Simulation summary

Crystal, Symmetry, Case, Method, Remark, Result
adsorbate-free Ir(111) surface, -, "ordered monolayer of C6H6O (R-OH → RO* + ½ H2, R = phenyl)", r²SCAN+rVV10 on rev-vdW-DF2 geometries, "not checked against measurements; a thicker slab probably binds a little more strongly; a small difference, which magnifies errors; at one density or more, a ring has leant over, and binds through its carbons", "reaction energy per added molecule (on going from 3.93 to 4.49 per nm², negative if favourable) 4.5 eV"
amorphous indium-gallium oxide (2:1 In:Ga), -, "O atom (bonded to 1 In and 2 Ga; 2.34 Å from the defect) at interstitial H (charge +1; as a hydroxyl; nearest metals In at 2.5 Å, In at 2.7 Å, Ga at 2.7 Å, In at 2.7 Å and In at 2.9 Å)", LAK on r²SCAN geometries, such values missed their lab check; a learned potential made the glass, quadrupole coupling C_Q of ¹⁷O 2.73 MHz
O vacancy with 2 H atoms added near the interface between HfSiO₄ and Si(001), -, "0.4 Å inside the amorphous HfSiO₄ layer from interface 1, the top (001) Si face", HSE06 hybrid DFT, one site in one model; one charge is only metastable; its depth differs with its charge; this method missed its lab check, transition level above valence band of Si (+2/+1) 1.26 eV
rhenium cluster (n = 3) on a monolayer MoS₂ support, -, most stable 3D or vertical isomer, r²SCAN+rVV10, -, shortest Re-Re distance within the cluster 2.29 Å; shortest distance to a surface S atom 2.22 Å; net Bader charge on the cluster 1.09 e; net Hirshfeld spin moment on the cluster 0.6 μB; adhesion energy against the free cluster frozen in this shape (positive if bound) 5.14 eV
vacant N site near the junction of Si₃N₄ with the (111) surface of Si, -, "interface 1, depth 3.2 Å into a-Si₃N₄, 3 silicon neighbors", HISS, one site in one model; the same calculation in HSE06 missed its lab check, transition level above valence band of Si (+1/0) 0.41 eV; transition level above valence band of Si (0/-1) 1.16 eV
Nb, Im3̄m, "Mo on Nb's site at the 1/2⟨111⟩ screw dislocation, b = 1/2⟨111⟩, line direction ⟨111⟩, defect spacing of 8.5 Å along the line", RPBE on PBEsol geometries, "the same calculation in r2SCAN missed its lab check in other metals; only the best place tried, as it's hardly bound or is repelled", binding energy to the dislocation (positive if they attract) -0.01 eV
W, Im3̄m, "Ag on W's site at the ⟨100⟩ edge dislocation, slip vector ⟨100⟩ on (011), line sense along ⟨011⟩, one defect per 8.9 Å of dislocation length", DFT (PBEsol), the same calculation in r2SCAN missed its lab check, binding energy to the dislocation (positive if they attract) 1.67 eV
near-interface As vacancy at Al₂O₃ on cation-terminated In₀.₅Ga₀.₅As(001), -, "site 7.9 Å inside In₀.₅Ga₀.₅As from interface 1, where the upper (001) face of In₀.₅Ga₀.₅As, terminated by cations, meets Al₂O₃, with 2 Ga and 2 In nearest neighbours", HSE06 hybrid DFT, one site in one model, "net spin moment (charge state -1) 0.00 μB; shortest distance across the vacancy, Ga-In (charge state -1) 2.84 Å"
hydrogen-terminated 4H-SiC(112̄0) surface, -, "neutral Ga atom on Si's site, computational cell spanning 1.07 nm^2", r²SCAN+rVV10, this method missed its lab check, "segregation energy from the fifth atomic layer to the top atomic layer (negative if favourable) 0.14 eV; segregation energy from the fifth atomic layer to the second atomic layer (negative if favourable) 0.07 eV; segregation energy from the fifth atomic layer to the third atomic layer (negative if favourable) -0.01 eV; segregation energy from the fifth atomic layer to the fourth atomic layer (negative if favourable) 0.00 eV; segregation energy from the fifth atomic layer to the top atomic layer, with that site's H gone to the gas as ½ H2 (negative if favourable) -0.88 eV"
zinc-blende AlAs, F-43m, "Mn on Al's site, in its lowest form at each charge", DD-r²SCAN, not checked against measurements, "relaxation volume (charge 0) 3.7 Å³; slope of the formation energy with tensile biaxial strain in the (001) plane (charge 0) -19 meV/%; slope of the formation energy with tensile strain under uniaxial stress along [110] (charge 0, minimum over orientations) -31 meV/%; slope of the formation energy with tensile strain under uniaxial stress along [110] (charge 0, maximum over orientations) 13 meV/%"
"fluorinated monoclinic HfO2(001), with 7.6 bridging F per nm²", -, "surface Hf atom (bonded to 4 O, 2 F and H; 1.1 Å below the adsorbate-free surface's top heavy atom) beside intact adsorbed B2H6, coverage 0.95 per nm²", HSE06 ΔSCF on r²SCAN+rVV10 geometries, "its lab check passed, but had no case like this; one of several forms of this termination; the surface is metastable, as it has a lower form; at best metastable, as a reacted form is lower; less sure for a transition metal in a compound", core-level Hf 4f7/2 binding-energy shift (relative to the substrate's own line) 0.17 eV
"breaking of the Hf-O bond in a cluster model of HfO₂, Hf(OH)F₂-OHf(OH)₃, by HF with H₃O⁺ participation in the aqueous phase", -, "explicit solvation by 3 extra waters, 1 molar etchant in preassociated form, bond from metal to entering group formed first", ωB97M-V/SMD//B3LYP-D4, "this method missed its lab check; the metal has fewer neighbors than in many solids, so may react far more easily than its film; the metal may hold too few waters; ωB97M-V's barriers on metals are below measured ones; forms with a further bridge, which can be much lower, were left out", "Gibbs energy barrier at 25 °C (largest rise from the reactants or any minimum reached first) 56.8 kJ/mol; log10 of the Eyring rate per bond in s⁻¹ (25 °C, 1 mol/L of preassociated etchant) 2.8"
the gas-phase dissociative electron attachment e⁻ + Fe(CO)4(PMe3) → Fe(CO)4⁻ + PMe3, -, -, B2GP-PLYP-D3(BJ)//ωB97X-D3(BJ), not checked against measurements; the double hybrid and the other functionals disagree; spin-contaminated, thermochemical threshold energy at 0 K 2.07 eV
"GeF₃-NH₂ + OH⁻ reaction in water (Ge–N cleavage, cluster model of an oxidized Ge nitride surface)", -, "plus 3 explicit H2O, etchant conc. 1 M, proceeding associatively", ωB97M-V/C-PCM//B3LYP-D4, this method missed its lab check; the change with temperature is unreliable, "log10 of the Eyring rate per bond in s⁻¹ (80 °C, 1 mol/L of etchant) 6.3"
gas-phase reaction MoO2Br2 + Si(NH2)(OSiH3)3 → MoO(OSi(OSiH3)3)(NH2)Br2, -, second reactant: a molecular model of an amino group on oxide; surface modeled: silicon oxynitride, PW6B95-D3(BJ)//ωB97X-D3(BJ), "not checked against measurements; another of the model's groups binds in the highest saddle, which may lie too low", "activation enthalpy at 298 K (from separated reactants, singlet path) -8.0 kJ/mol"
H₂PO₄⁻-mediated Si–N bond breaking in the Si(OH)₂F-NHSiH₃ cluster model of silicon nitride in water, -, "plus 3 explicit H2O, etchant conc. 1 M, proceeding associatively", r²SCAN-D4/SMD//B3LYP-D4, this method missed its lab check, Gibbs energy of the product complex relative to the separated reactants (25 °C) -37.7 kJ/mol
inward diffusion of N at the Ni/Si-terminated NiSi(010) surface, -, "axes b < a < c, the most weakly bound atom of an adsorbed layer of 10.4 N atoms/nm² (6 per cell), with the others left on the surface, from its most stable site on the surface to that up to 2.15 Å deep", r²SCAN+rVV10 on rescaled rev-vdW-DF2 geometries, not checked against measurements; a lower route may have been missed; the saddle leads to a state with a displaced host atom, overall barrier (without zero-point energy) 1.72 eV
H interstitial near the Ge(111) interface with GeO₂, -, "on the a-GeO₂ side, 1.5 Å from interface 1, bonds to O: 1 at charge +1, 1 at charge -1", TASK, "one site in one model; the H stays a proton, with its electrons on the stack's own atoms; the same calculation in HSE06 missed its lab check", transition level above valence band of Ge (+1/0) 0.22 eV; transition level above valence band of Ge (0/-1) 0.65 eV
bare TiN(100), -, "one impact of a neutral 15 eV Ar atom, incident along the normal, aimed at a point 0.1 Å from the highest atom, which is N, on a line that passes 0.10 Å from N at the top and 0.10 Å from Ti 2.2 Å below the top, slab at 0 K, depths below the host's highest atom, negative above it", r²SCAN molecular dynamics, "one trajectory, not a mean", kinetic energy of the slab (at 67.3 fs) 2.15 eV; kinetic energy of the slab (at 81.2 fs) 4.26 eV; kinetic energy of the slab (at 93.8 fs) 5.95 eV; kinetic energy of the slab (at 107.2 fs) 5.10 eV; kinetic energy of the slab (at 120.3 fs) 4.83 eV; kinetic energy of the slab (at 161.9 fs) 4.39 eV
HfN, Fm3̄m, "randomly placed Ru atoms on Hf sites, mean over directions with stationary atoms, defect-to-lattice-site ratio 12.0:100, or 24% of the hafnium positions", PBEsol + Kubo-Greenwood, "the true value may be far higher, owing to localization; not fully relaxed", residual resistivity 452 μΩ cm; residual resistivity per defect concentration 38 μΩ cm per % of sites
amorphous gallium-zinc oxide (2:1 Ga:Zn), -, "Zn atom (bonded to 4 O; 3.81 Å from the defect) at an O vacancy (charge 0; the missing O was bonded to 3 Ga; nearest metals Ga at 1.3 Å, Ga at 1.8 Å, Ga at 2.9 Å, Zn at 3.4 Å and Ga at 3.5 Å)", HSE06 on r²SCAN geometries, such values missed their lab check; a learned potential made the glass; includes a lasting rearrangement of the glass, quadrupole coupling C_Q of ⁶⁷Zn -17.2 MHz
amorphous indium gallium zinc oxide with an atomic ratio of In:Ga:Zn = 1:2:1, -, "O atom (neighbours Ga at 1.84 Å (which has 5 O), Ga at 1.87 Å (4 O), Zn at 2.33 Å (6 O)), defect-free, melt-quenched sample 7, broadened by 1 eV, energy scale aligned to the experimental peak of ZnO", r²SCAN with a full core hole, not checked against measurements; a learned potential made the glass, peak cross-section of the O K-edge absorption (1st of 3 peaks) 1.12 Mb; peak cross-section of the O K-edge absorption (2nd of 3 peaks) 0.98 Mb; peak cross-section of the O K-edge absorption (3rd of 3 peaks) 0.35 Mb
wurtzite GaN, P63mc, "Be on Ga's site next to a vacancy of N, net spin 0 μB at charge +2 and 1 μB at charge +1", HSE06 hybrid DFT, "one charge is never the lowest (negative U); such barriers missed their lab check, and real ones can be far lower", Marcus capture barrier (electron capture at charge +2) 0.29 eV; classical capture barrier from the configuration-coordinate curves (hole capture at charge +1) 0.01 eV; Marcus capture barrier (hole capture at charge +1) 0.01 eV
decomposition of SiFI₃* into SiI₃* and F* over the Mo/Si-terminated (110) facet of MoSi₂ in its tetragonal phase, -, -, optB88-vdW//rev-vdW-DF2, the same calculation in rev-vdW-DF2 missed its lab check; the saddle has no imaginary mode on a rigid slab; it probably has a faster way to split; an earlier saddle may be higher, activation barrier from the adsorbed reactant 0.61 eV; energy of the transition state relative to the gas-phase reactant -2.52 eV
β-Si₃N₄(0001) surface terminated with 6.0 NH₂ and 6.0 NH per nm², -, "band of the antisymmetric N-H stretch of weakly hydrogen-bonded NH2 bonded to Si (the higher in wavenumber of 2 such; one mode per cell) at the reacting site after the step N-H* + HfI4 → N-HfI3* + HI, slab model with a cell area of 1.5 nm²", rev-vdW-DF2, not checked against measurements; the product may have lower forms, "infrared intensity (per cell, field normal to the surface) 5.5 km/mol"
amorphous indium gallium zinc oxide with an atomic ratio of In:Ga:Zn = 2:1:3, -, "Zn atom (bonded to 4 O; 2.68 Å from the defect) at interstitial H (charge -1; as a hydroxyl; nearest metals Zn at 2.4 Å, Ga at 2.4 Å, Zn at 2.4 Å, Zn at 2.7 Å and Ga at 3.1 Å)", r2SCAN meta-GGA, "not checked against measurements; a learned potential made the glass; it may ionize in a larger cell; metals trap two of the electrons, and in HSE06 such forms are almost never as stable as charge +1; without the cell's charged background, about 0.2 eV higher per unit of positive charge; with the core hole its sign may differ", initial-state Zn 1s binding-energy shift (relative to its element's mean in the defect-free film) -0.31 eV; initial-state Zn 1s binding-energy shift (relative to the same atom without the defect) 0.03 eV
wurtzite BeO, P63mc, "vacancy of O, net spin 1 μB at charge -3 and 0 μB at charge -4, in a metastable form at charge -3", HSE06 hybrid DFT, one charge is never the lowest (negative U); the same atoms are lower as another defect; an unsure charge correction; such energies were too low in their lab check, vertical photoionization energy (electron release from charge -4) 2.80 eV; vertical emission energy if radiative (hole capture at charge -4) 6.76 eV
"Si₃H₈(ads) → SiH₃SiHSiH₃(ads) + H(ads) on tetragonal WSi₂(112) (Si termination, Si precoverage 14.5 nm⁻²)", -, periodic surface cell of 1.24 square nanometres, harmonic transition-state theory on RPBE//rev-vdW-DF2, the surface itself rearranges; the layer rearranges into a lower form than its reference; the search may have missed a lower arrangement of the layer, log10 of the reaction probability per collision from the gas (300 °C) -9.4
rhombohedral AlLaO₃, -, "Au_La, optimal growth conditions for doping, Au at 0 eV and La at -8.14 eV on a chemical-potential scale where the pure elements are 0", r²SCAN with HSE06 band edges, not checked against measurements, formation energy with Fermi level at valence band top (charge +2) 2.87 eV; formation energy with Fermi level at valence band top (charge -1) 5.52 eV; formation energy with Fermi level at valence band top (charge -2) 7.26 eV; formation energy with Fermi level at valence band top (charge -3) 12.15 eV; formation energy with Fermi level in mid gap 1.94 eV
ordered Mg₀.₂₅Zn₀.₇₅Se, P4̄3m, "Hᵢ, chemically ordered alloy, growth conditions giving the lowest formation energy, Δμ(H) = -0.71 eV with respect to elemental H", r²SCAN with HSE06 band edges, a lower state may be missing; not checked against measurements, formation energy with Fermi level at valence band top (charge +1) 0.56 eV; formation energy with Fermi level at valence band top (charge -1) 4.04 eV; formation energy with Fermi level in mid gap 1.88 eV
hydroxylated hexagonal La₂O₃(0001) (10.0 OH/nm²), -, "Cl atom (in Cl2HSi; bonded to Si; accepting an H bond from O; one of 2 alike) of reacted SiHCl3 (split into Cl2HSi (on O) and Cl (on La)), θ = 0.83 nm⁻²", r²SCAN ΔSCF on r²SCAN+rVV10 geometries, "its lab check passed, but had no case like this; one of several forms of this termination; the surface is metastable, as it has a lower form; other products may be lower; a little less sure, as it converged slowly", "core-level Cl 2p3/2 binding energy (from the vacuum level of the adsorbate-free surface, calibrated to one measured line) 204.01 eV"
adsorbate-free NiAl(110), -, "ordered monolayer of the phosphonic acid C6H7O3P (R-PO(OH)2 → RPO3H* + ½ H2, R = phenyl)", optB88-vdW on rev-vdW-DF2 geometries, this kind of calculation missed its lab check, packing density with the lowest energy per molecule (out of 3.46 and 4.33) 3.46 molecules/nm²